Calculated properties

Task: estimate the r2SCAN+SOC result for orthorhombic Ca3 H2 Pb1 (Cmcm).
Answer: computed band gap 0.16 eV

Q: What does LAK give for tetragonal Al2 As1 Ga1 P2 (I4mm)?
A: The computed band gap is 0.00 eV.

Task: estimate the GW (G0W0@HSE06) result for CuPN2 (I-42d) (+0.8% biaxial strain in the (100) plane).
Answer: computed band gap 3.41 eV

Q: What does MS0 give for tetragonal Al1 Mg1 Pt2 (P4/mmm) (uniaxial strain ε = -0.5% along [001])?
A: The computed band gap is 0.00 eV.

Task: estimate the PBEsol result for Pt2Cu3Ga2 (R3m) (on the lattice of Pt2Cu3Al2).
Answer: computed band gap 0.00 eV

Q: What does HSE06 give for cubic silver selenide (Pn3̄m)?
A: The computed band gap is 2.42 eV.
Measurements on Ag2Se (P212121) find a band gap of 0.08 eV (293 K).

Task: estimate the GW (G0W0@r2SCAN) result for C2Cl16Si6 (P-1).
Answer: computed band gap 7.58 eV

Task: estimate the DD-r2SCANH result for C4H10Se (P1).
Answer: computed band gap 6.43 eV

Task: estimate the HSE06+D3(BJ) result for CuAgN2C2O2 (P-1) (P-1 order with 100% unlike pairs).
Answer: computed band gap 3.14 eV

Q: What does GW (G0W0@HSE06) give for orthorhombic silicon monoselenide (Imma)?
A: The computed band gap is 1.29 eV.

Q: What does LDA give for rhombohedral C1 F2 Sc2 (R3̄m) (shear strain of +2.25% between the [112̄0] and [0001] directions)?
A: The computed band gap is 0.87 eV.

Q: What does HSE06 give for zinc-blende manganese telluride (ε_biax = +0.75% in the (111) plane) (remark: doubtful)?
A: The computed band gap is 1.23 eV.
When MnTe (zincblende, F-43m) is measured, the band gap is 3.2 eV (film, s-p bandgap, MBE epilayer, optical reflectance).

Task: estimate the r2SCAN result for rhombohedral Sc2 Se1 Tl1 (R3m).
Answer: computed band gap 0.00 eV

Q: What does DD-PBE0 give for triclinic C₂₂H₁₈O₂ (P1̄)?
A: The computed band gap is 4.43 eV.

Task: estimate the LDA result for cubic Co1 Nb1 Ru1 Ti1 (F4̄3m) (remark: not the ground state).
Answer: computed band gap 0.00 eV

Task: estimate the PBEsol0 result for hexagonal lead telluride (P6₃/mmc) (uniaxial strain ε = +2% along [0001]).
Answer: computed band gap 1.00 eV
Measurements on unstrained PbTe (Fm-3m) find a band gap of 0.32 eV (direct).

Task: estimate the M06-SX result for VRh3 (Pm-3m).
Answer: computed band gap 0.00 eV

Task: estimate the revTPSS result for monoclinic Ga2 Ge1 In2 O8 (C2/m) (ε_biax = -2% in the (001) plane).
Answer: computed band gap 1.88 eV

Q: What does HSEsol give for TiCr2 (Fd-3m) (at 16 GPa)?
A: The computed band gap is 0.00 eV.

Q: What does HSE06 give for tetragonal As2 Cr2 O5 Pb3 Sc2 (I4/mmm)?
A: The computed band gap is 0.00 eV.

Q: What does PBEsol give for rhombohedral S2 Se2 Sn7 Te3 (R3̄m)?
A: The computed band gap is 0.00 eV.

Q: What does GW (G0W0@HSE06) give for La2Bi2O4I3Br (I4mm)?
A: The computed band gap is 3.28 eV.

Q: What does GW (G0W0@r2SCAN) give for monoclinic C₁₀H₈N₂S₂ (P2₁/c) (at 2 gigapascals)?
A: The computed band gap is 4.42 eV.

Task: estimate the HISS result for trigonal Hf1 Se4 Ta1 (P3̄m1).
Answer: computed band gap 0.00 eV

Q: What does DD-r2SCANH give for rhombohedral Ba1 Bi1 O6 Sc1 Sr1 (R3)?
A: The computed band gap is 4.41 eV.

Task: estimate the evGW@r2SCAN result for rhombohedral Be1 Cd3 S2 Se2 (R3m) (lattice parameters set to BeZn₃S₂Se₂ values).
Answer: computed band gap 2.87 eV

Q: What does HSE06 give for Hg4STe3 (P-43m) (-0.75% biaxial strain in the (001) plane)?
A: The computed band gap is 0.00 eV.

Q: What does HSE06 give for InAl3As4 (Cmmm)?
A: The computed band gap is 0.00 eV.

Q: What does r2SCAN give for monoclinic Ca4 Ge1 S3 Te2 (C2) (uniaxially strained by -2.4% along [100], zero transverse strain)?
A: The computed band gap is 2.02 eV.

Task: estimate the M06-SX result for ZnSnAsP (I212121) (+3.6% uniaxial strain along [100]).
Answer: computed band gap 1.15 eV

Task: estimate the r2SCAN result for triclinic C₆H₇IO₃ (P1).
Answer: computed band gap 4.29 eV

Q: What does PBEsol+DMFT give for tetragonal Fe4 S1 Te3 (P4mm) (ε_biax = +4.5% in the (001) plane)?
A: The computed band gap is 0.00 eV.